First-principles data

| Compound | Symmetry | Theory | Result |
|---|---|---|---|
| UBN | Cmcm | r²SCAN | shortest B–N bond length 1.51 Å; shortest U–N bond length 2.36 Å |
| Ni3Cu4Au2 | C2/m | r²SCAN | smallest nickel–nickel separation d_min 2.49 Å; smallest copper–copper separation d_min 2.50 Å; shortest Ni–Cu bond length 2.52 Å; shortest Ni–Au bond length 2.58 Å |
| FeNb3(PO4)6 | R3 | r2SCAN+U | shortest P–O bond length 1.49 Å; shortest Nb–O bond length 1.94 Å; shortest Fe–O bond length 1.98 Å |
| CaCu3Ga2Sb2O12 | Pn-3 | r2SCAN+U | shortest Cu–O bond length 1.97 Å; shortest Ga–O bond length 1.98 Å; shortest Sb–O bond length 1.98 Å; shortest Ca–O bond length 2.63 Å |
| ZnSnBr4 | C2/c | r2SCAN+rVV10 | shortest Zn–Br bond length 2.40 Å; shortest Sn–Br bond length 2.77 Å |
| SrInAl | Ima2 | r²SCAN | smallest aluminum–aluminum separation d_min 2.81 Å; shortest In–Al bond length 2.85 Å; shortest Sr–In bond length 3.33 Å |
| HfTaB3 | Cmcm | r²SCAN | smallest boron–boron separation d_min 1.82 Å; shortest Ta–B bond length 2.41 Å; shortest Hf–B bond length 2.48 Å |
| Zr15N16 | P-1 | r²SCAN | shortest Zr–N bond length 2.22 Å |
| C11H6As2Fe3O9 | Cmc2_1 | r2SCAN+rVV10 | shortest H–C bond length 1.09 Å; shortest C–O bond length 1.15 Å; shortest Fe–C bond length 1.75 Å; shortest C–As bond length 1.95 Å |
| Mg5Ga2Bi | I4/mcm | r²SCAN | smallest gallium–gallium separation d_min 2.60 Å; shortest Mg–Ga bond length 2.76 Å; shortest Mg–Bi bond length 3.12 Å |
| ZrNb5 | Cmmm | r²SCAN | smallest niobium–niobium separation d_min 2.77 Å; shortest Zr–Nb bond length 2.93 Å |
| Ga2Sn2S5 | Pna21 | r²SCAN | shortest Ga–S bond length 2.25 Å; shortest Sn–S bond length 2.63 Å |